Calculated properties

We ran r2SCAN on a neutral vacant O site (site 4 of 4) in Ga₄SrO₇ (Pmn2₁) (48-atom simulation cell) and found that its mean outward shift of the defect site's first shell of neighbours is -0.234 Å and its largest shift of a host atom is 0.270 Å.
When a neutral vacant As site (site 2 of 2) in Sc₈GeAs₅ (I4̄) (28-atom simulation cell) is calculated with r2SCAN, the mean outward shift of the defect site's first shell of neighbours is 0.031 Å and the largest shift of a host atom is 0.121 Å.
We ran r2SCAN on a neutral Ge vacancy (site 5 of 5) in SnGe11 (C222) (24-atom cell) and found that its mean outward shift of the defect site's first shell of neighbours is -0.206 Å and its largest shift of a host atom is 0.377 Å.
We ran HSE06 on a neutral Ge-on-Hf antisite in HfZrGe2O8 (Pm) (48-atom cell) and found that its mean outward shift of the defect site's first shell of neighbours is -0.138 Å and its largest shift of a host atom is 0.168 Å.
When a neutral vacant Ni site in NiHf₂Si₂ (C2/m) (30-atom simulation cell) is calculated with r2SCAN, the mean outward shift of the defect site's first shell of neighbours is -0.049 Å and the largest shift of a host atom is 0.110 Å.
We ran r2SCAN+D3(BJ) on neutral antisite S on the Se sublattice in ordered SnS₁.₆Se₀.₄ (P3̄m1) (45-atom simulation cell) and found that its mean outward shift of the defect site's first shell of neighbours is -0.032 Å and its largest shift of a host atom is 0.041 Å.
We ran r2SCAN on a neutral vacant N site (next to 1 Al and 3 Sc) in ordered Sc₀.₂₅Ga₀.₃₇₅Al₀.₃₇₅N (Pm) (32-atom simulation cell) and found that its mean outward shift of the defect site's first shell of neighbours is -0.058 Å and its largest shift of a host atom is 0.087 Å.
When a neutral vacant Al site (6-fold site) in Al₅GaSrBa₄ (P6̄m2) (33-atom simulation cell) is calculated with r2SCAN, the mean outward shift of the defect site's first shell of neighbours is 0.037 Å and the largest shift of a host atom is 0.463 Å.
When neutral antisite Al on the Cu sublattice in AlCu₃ (P6₃/mmc) (24-atom simulation cell) is calculated with r2SCAN, the mean outward shift of the defect site's first shell of neighbours is 0.019 Å and the largest shift of a host atom is 0.088 Å.
When a neutral vacant Al site (4-fold site) in Al₃Au₄Sr₂Ge (P4̄m2) (40-atom simulation cell) is calculated with r2SCAN, the mean outward shift of the defect site's first shell of neighbours is 0.113 Å and the largest shift of a host atom is 0.123 Å.
When a neutral vacant Ti site (site 2 of 3) in Ni₄MoTi₃Si₄ (Pm) (24-atom simulation cell) is calculated with r2SCAN, the mean outward shift of the defect site's first shell of neighbours is -0.026 Å and the largest shift of a host atom is 0.113 Å.
We ran r2SCAN on a neutral vacant Al site (site 3 of 4) in Al₄N₃P (P3m1) (32-atom simulation cell) and found that its mean outward shift of the defect site's first shell of neighbours is 0.173 Å and its largest shift of a host atom is 0.332 Å.
We ran r2SCAN on a neutral As vacancy (site 2 of 3) in InAl3PAs3 (P3m1) (32-atom cell) and found that its mean outward shift of the defect site's first shell of neighbours is -0.160 Å and its largest shift of a host atom is 0.402 Å.
We ran r2SCAN on a neutral Ti vacancy (site 2 of 3) in ZrTi3Pt4Si4 (Pm) (24-atom cell) and found that its mean outward shift of the defect site's first shell of neighbours is -0.019 Å and its largest shift of a host atom is 0.133 Å.
We ran r2SCAN+D3(BJ) on a neutral S vacancy (site 1 of 7) in Nb2W2S7Te (P1) (24-atom cell) and found that its mean outward shift of the defect site's first shell of neighbours is -0.109 Å and its largest shift of a host atom is 0.165 Å.
When a neutral vacant Cs site in ZnAuCsSe₂ (C2/m) (30-atom simulation cell) is calculated with r2SCAN, the mean outward shift of the defect site's first shell of neighbours is 0.003 Å and the largest shift of a host atom is 0.288 Å.